Calculated properties

Crystal & Space group & System & Method & Remark & Result \\
\hline
CdSe & F-43m, No. 216 & under [100] uniaxial tensile stress & r²SCAN & - & true tensile stress (at 1% tensile strain) 0.26 GPa; true tensile stress (at 2.5% tensile strain) 0.65 GPa; true tensile stress (at 5% tensile strain) 1.44 GPa; true tensile stress (at 7.5% tensile strain) 2.32 GPa; true tensile stress (at 10% tensile strain) 3.30 GPa; true tensile stress (at 12.5% tensile strain) 4.39 GPa \\
Ru & P6_3/mmc, No. 194 & ordered alloy with Zr on 1 of 16 Ru sites, Ru15Zr (P-6m2), uncharged cell, stretched in the [0001] direction with all other strains free to relax & RPBE & - & true tensile stress (at 15% tensile strain) 29.2 GPa; true tensile stress (at 17.5% tensile strain) 28.2 GPa \\
CuAl2 & I4/mcm & C16 structure, in tension along [110], other stresses relaxed & r²SCAN & the structure may change to another form before the highest stress; past the first instability in r2SCAN & true tensile stress (at 15% tensile strain) 13.5 GPa; true tensile stress (at 17.5% tensile strain) 13.4 GPa; true tensile stress (at 20% tensile strain) 13.7 GPa; true tensile stress (at 22.5% tensile strain) 14.4 GPa; true tensile stress (at 25% tensile strain) 14.8 GPa; true tensile stress (at 26.2% tensile strain) 14.6 GPa \\
TiN & Fm-3m, No. 225 & ordered alloy with Al on 1 of 8 Ti sites, neutral Ti7AlN8 cell of symmetry Fm-3m, in tension along [100], other stresses relaxed & r²SCAN & - & true tensile stress (at 15% tensile strain) 33.3 GPa; true tensile stress (at 17.5% tensile strain) 32.7 GPa; true tensile stress (at 20% tensile strain) 31.5 GPa \\
RuSi & Pm-3m, No. 221 & one-dimensional strain normal to (111), laterally clamped & r²SCAN & past the first instability in r2SCAN & true tensile stress (at 27% tensile strain) 33.4 GPa; true tensile stress (at 30% tensile strain) 33.4 GPa; true tensile stress (at 33% tensile strain) 33.5 GPa; true tensile stress (at 36% tensile strain) 33.5 GPa; true tensile stress (at 39% tensile strain) 33.5 GPa; true tensile stress (at 42% tensile strain) 33.5 GPa \\
NbSi2 & P6_222, No. 180 & C40, tension ∥ [10-10], all other σ_ij = 0 & GGA-PBEsol & - & true tensile stress (at 1% tensile strain) 3.34 GPa; true tensile stress (at 2.5% tensile strain) 7.84 GPa; true tensile stress (at 5% tensile strain) 14.1 GPa; true tensile stress (at 7.5% tensile strain) 19.0 GPa; true tensile stress (at 10% tensile strain) 22.7 GPa; true tensile stress (at 12.5% tensile strain) 25.1 GPa \\
IrAl3 & P6_3/mmc, No. 194 & structure type Na3As, tensile axis ∥ [0001], other σ_ij = 0 & RPBE & - & true tensile stress (at 1% tensile strain) 2.97 GPa; true tensile stress (at 2.5% tensile strain) 7.02 GPa; true tensile stress (at 5% tensile strain) 12.6 GPa; true tensile stress (at 7.5% tensile strain) 17.0 GPa; true tensile stress (at 10% tensile strain) 20.2 GPa; true tensile stress (at 12.5% tensile strain) 22.0 GPa \\
TiO2 & P42/mnm & rutile-type structure, in tension along [110], other stresses relaxed & RPBE & past the first instability in r2SCAN & true tensile stress (at 1% tensile strain) 3.28 GPa; true tensile stress (at 2.5% tensile strain) 7.68 GPa; true tensile stress (at 5% tensile strain) 13.7 GPa; true tensile stress (at 7.5% tensile strain) 17.7 GPa; true tensile stress (at 10% tensile strain) 20.4 GPa; true tensile stress (at 12.5% tensile strain) 21.6 GPa \\
PtAl2 & Fm-3m & fluorite-type structure, in tension along [211], other stresses relaxed & GGA-PBEsol & past the first instability in r2SCAN & true tensile stress (at 7.5% tensile strain) 7.15 GPa; true tensile stress (at 8.1% tensile strain) 7.10 GPa; true tensile stress (at 8.4% tensile strain) 6.79 GPa; true tensile stress (at 8.8% tensile strain) 2.45 GPa; true tensile stress (at 10% tensile strain) 3.40 GPa \\
SiC & F-43m, No. 216 & one-dimensional strain normal to (100), laterally clamped & RPBE & - & true tensile stress (at 18% tensile strain) 57.7 GPa; true tensile stress (at 21% tensile strain) 64.8 GPa; true tensile stress (at 24% tensile strain) 71.1 GPa; true tensile stress (at 27% tensile strain) 76.5 GPa; true tensile stress (at 30% tensile strain) 80.9 GPa \\
Cu & Fm-3m, No. 225 & ordered alloy with S on 1 of 16 Cu sites, neutral Cu15S cell of space group Im-3m, uniaxial tension along [110], other stress components relaxed & RPBE & - & true tensile stress (at 10% tensile strain) 3.37 GPa \\
BaF2 & Fm-3m, No. 225 & CaF2-type, under uniaxial tensile stress along [110] & r²SCAN & - & true tensile stress (at 1% tensile strain) 0.68 GPa; true tensile stress (at 2.5% tensile strain) 1.67 GPa; true tensile stress (at 5% tensile strain) 3.26 GPa; true tensile stress (at 7.5% tensile strain) 4.70 GPa; true tensile stress (at 10% tensile strain) 5.98 GPa; true tensile stress (at 12.5% tensile strain) 7.05 GPa \\
Sb2Te3 & R-3m, No. 166 & tetradymite structure, tensile strain along [0001], remaining stress components zero & rev-vdW-DF2 & - & true tensile stress (at 10% tensile strain) 1.22 GPa; true tensile stress (at 11% tensile strain) 1.26 GPa; true tensile stress (at 11.6% tensile strain) 1.25 GPa; true tensile stress (at 12.5% tensile strain) 1.25 GPa; true tensile stress (at 15% tensile strain) 1.18 GPa \\
WC & P-6m2 & WC-type structure, under a constant hydrostatic pressure of 4 GPa, in tension along [0001], other stresses relaxed, stress and strain counted from the hydrostatic state & GGA-PBEsol & past the first instability in r2SCAN & true tensile stress (at 15% tensile strain) 94.0 GPa; true tensile stress (at 17.5% tensile strain) 101.9 GPa; true tensile stress (at 20% tensile strain) 107.1 GPa; true tensile stress (at 22.5% tensile strain) 110.2 GPa; true tensile stress (at 25% tensile strain) 111.9 GPa; true tensile stress (at 27.5% tensile strain) 113.0 GPa \\
SnO2 & P4_2/mnm, No. 136 & rutile structure, uniaxial tensile stress along [100] & GGA-PBEsol & - & true tensile stress (at 15% tensile strain) 17.2 GPa; true tensile stress (at 17.5% tensile strain) 19.5 GPa; true tensile stress (at 20% tensile strain) 21.4 GPa; true tensile stress (at 22.5% tensile strain) 22.7 GPa \\
BaZrO3 & Pm-3m & cubic perovskite structure, in tension along [100], other stresses relaxed & GGA-PBEsol & past the first instability in r2SCAN & true tensile stress (at 20% tensile strain) 21.9 GPa; true tensile stress (at 22.5% tensile strain) 21.9 GPa; true tensile stress (at 25% tensile strain) 21.8 GPa; true tensile stress (at 27.5% tensile strain) 21.4 GPa \\
Si2N2O & Cmc21 & sinoite structure, axes c < b < a, in tension along [100], other stresses relaxed & r²SCAN & - & true tensile stress (at 15% tensile strain) 43.8 GPa; true tensile stress (at 17.5% tensile strain) 50.2 GPa; true tensile stress (at 20% tensile strain) 56.0 GPa; true tensile stress (at 22.5% tensile strain) 61.1 GPa; true tensile stress (at 25% tensile strain) 65.5 GPa; true tensile stress (at 27.5% tensile strain) 69.1 GPa \\
NbN & Fm-3m, No. 225 & tensile axis [111], superimposed isotropic tension held at 2 GPa, remaining stresses relaxed, with the hydrostatically expanded crystal as the stress and strain reference & GGA-PBEsol & in r2SCAN the structure is unstable, or nearly so, even before it's strained & true tensile stress (at 57.5% tensile strain) 97.8 GPa; true tensile stress (at 60% tensile strain) 95.8 GPa \\
ZnS & F-43m & in tension along [100], other stresses relaxed & RPBE & past the first instability in r2SCAN & true tensile stress (at 47.5% tensile strain) 24.9 GPa; true tensile stress (at 50% tensile strain) 25.0 GPa; true tensile stress (at 52.5% tensile strain) 24.8 GPa; true tensile stress (at 55% tensile strain) 24.6 GPa; true tensile stress (at 57.5% tensile strain) 24.1 GPa \\
GeTe & R3m, No. 160 & polar rhombohedral phase, uniaxial tensile stress along [10-1-1], lateral stresses relaxed & RPBE & - & true tensile stress (at 10% tensile strain) 0.81 GPa \\
NiAl & Pm-3m, No. 221 & uniaxial tension along [100] superimposed on a constant hydrostatic pressure of 8 GPa, other stress components relaxed, stress and strain relative to the hydrostatic state & RPBE & past the first instability in r2SCAN & true tensile stress (at 37.5% tensile strain) 29.6 GPa \\
RhAl & Pm-3m, No. 221 & under [110] uniaxial tensile stress & r²SCAN & - & true tensile stress (at 1% tensile strain) 3.02 GPa; true tensile stress (at 2.5% tensile strain) 7.29 GPa; true tensile stress (at 5% tensile strain) 13.7 GPa; true tensile stress (at 7.5% tensile strain) 19.0 GPa \\
Y2O3 & Ia-3, No. 206 & C-type structure, uniaxial tensile stress along [110] & r²SCAN & - & true tensile stress (at 15% tensile strain) 18.8 GPa; true tensile stress (at 17.5% tensile strain) 19.0 GPa; true tensile stress (at 20% tensile strain) 18.3 GPa \\
W & Im-3m, No. 229 & ordered alloy with Mg on 1 of 16 W sites, W15Mg cell in Pm-3m, no net charge, uniaxial-stress tension in [100], other stress components zero & r²SCAN & - & true tensile stress (at 1% tensile strain) 3.69 GPa; true tensile stress (at 2.5% tensile strain) 8.75 GPa; true tensile stress (at 5% tensile strain) 16.1 GPa; true tensile stress (at 7.5% tensile strain) 21.6 GPa; true tensile stress (at 10% tensile strain) 25.0 GPa; true tensile stress (at 12.5% tensile strain) 26.9 GPa \\